DFT results

Compound; System; Functional; Remark; s-orbital spin population in the atom's PAW sphere [electrons]; on-site p spin magnetisation within the PAW radius [electrons]; d-projected spin population within the atomic PAW sphere [electrons]
InGaZnO4 (amorphous, low density, 4.75 g/cm³); "In atom (neighbours O at 2.13, 2.15, 2.15, 2.24, 2.29 and 2.50 Å; nearest metal Ga at 3.09 Å; 2.07 Å from the defect) at an O vacancy (charge +1; the missing O was bonded to 1 In, 1 Ga and 2 Zn; nearest metals Ga at 2.0 Å, In at 2.1 Å, Zn at 2.7 Å, Zn at 2.8 Å and In at 3.3 Å)"; r²SCAN; "a learned potential made the glass; this form is never the stable one in HSE06"; 0.004; 0.001; 0.001